First-principles data

compound  case  theory  shortest Pd-Pd bond length in the cluster [Å]  shortest bond length to surface Al [Å]  net spin magnetization of the cluster by Hirshfeld partitioning [μ_B]  adhesion energy from a single-point free-cluster reference at the supported geometry (positive if bound) [eV]
adsorbed Pd cluster of size n = 4 on Al(111)  lowest-energy 3D or upright configuration  r²SCAN+rVV10  2.62  2.38  0.0  10.23